Calculated properties

aqueous cleavage of the Si-O bond of Si(OSi(OH)3)(OH)2-OSi(OH)3 (a cluster model of SiO2) by acid hydrolysis with H3O⁺, 3 further explicit waters, etchant at 1 mol/L, associative path by ωB97M-V/SMD//B3LYP-D4 (remark: this method missed its lab check; probably too high, as the hydronium must stay beside the bond) => Gibbs energy of the reactant complex relative to the separated reactants (25 °C) 23.1 kJ/mol, Gibbs energy of the first transition state relative to the separated reactants (Si-O forms, 25 °C) 74.5 kJ/mol, Gibbs energy of the intermediate relative to the separated reactants (adduct, 25 °C) 72.3 kJ/mol, Gibbs energy of the second transition state relative to the separated reactants (Si-O breaks and 2 H transfers, 25 °C) 82.8 kJ/mol, Gibbs energy of the product complex relative to the separated reactants (25 °C) 49.8 kJ/mol
interstitial H near the interfaces of HfO2 over SiO2 on Si(110), 5.2 Å into the amorphous HfO2 from interface 3, the second interface of SiO2 with HfO2, bonded to 1 O at charge +1, bonded to 2 Hf at charge -1, Fermi level at the VBM of Si, against H2 molecules by HSE06 (remark: one site in one model; its depth differs with its charge; not checked against measurements) => formation energy (charge -1) 0.82 eV